perturbation theory (r2SCAN) predicts that BeGeP2 (space group I-42d) (temperature: 300, bands: hse06, carriers: holes, doping: 19) has an electronic dielectric constant supplied to AMSET of 9.6. perturbation theory (r2SCAN) predicts that Sc3InSe6 (space group R3) has an electronic dielectric constant supplied to AMSET of 9.2. perturbation theory (r2SCAN) gives K2MgSnTe4 (space group I-42m) an electronic dielectric constant supplied to AMSET of 6.3. perturbation theory (r2SCAN) gives SnZnF₄ (space group P1̄, #2) an electronic dielectric constant supplied to AMSET of 3.3. perturbation theory (r2SCAN) gives MgSnAsP (space group I212121) an electronic dielectric constant supplied to AMSET of 8.8. perturbation theory (r2SCAN) gives CdZn4Se5 (space group I-4) (temperature: 900, bands: hse06, carriers: electrons, doping: 19) an electronic dielectric constant supplied to AMSET of 6.5. perturbation theory (r2SCAN) gives zinc-blende CdTe an electronic dielectric constant supplied to AMSET of 7.5. perturbation theory (r2SCAN) gives GaScO₃ (space group P6₃cm, #185) an electronic dielectric constant supplied to AMSET of 4.2. perturbation theory (r2SCAN) predicts that CuYTe₂ (space group P3m1, #156) (temperature: 600, bands: hse06, carriers: electrons, doping: 19) has an electronic dielectric constant supplied to AMSET of 10.8. perturbation theory (r2SCAN) gives Sc₂Se₂S (space group C2/m, #12) an electronic dielectric constant supplied to AMSET of 8.1. perturbation theory (r2SCAN) gives SnCu₂BaS₄ (space group P3₁21, #152) an electronic dielectric constant supplied to AMSET of 7.8. perturbation theory (r2SCAN) predicts that AlInAg₂Se₂S₂ (space group C2, #5) has an electronic dielectric constant supplied to AMSET of 6.4. perturbation theory (r2SCAN) predicts that BeZn₃Te₄ (space group P4̄3m, #215) has an electronic dielectric constant supplied to AMSET of 7.6. perturbation theory (r2SCAN) predicts that SnBeK₂Te₄ (space group I4̄2m, #121) has an electronic dielectric constant supplied to AMSET of 6.6. perturbation theory (r2SCAN) gives Ag2InAlO4 (space group P-3m1) an electronic dielectric constant supplied to AMSET of 5.2. perturbation theory (r2SCAN) gives Mg3SeS2 (space group P-3m1) (temperature: 600, bands: hse06, carriers: holes, doping: 19) an electronic dielectric constant supplied to AMSET of 5.2.